{"compound": "ordered Mg₀.₆Hg₀.₄Se", "space_group": "Imm2", "method": "r2SCAN+rVV10", "shear elastic modulus [GPa]": 15, "E [GPa]": 41}
{"compound": "Zn₂MnO₄", "space_group": "Pbam", "method": "DFT-r2SCAN", "shear elastic modulus [GPa]": 64, "E [GPa]": 169}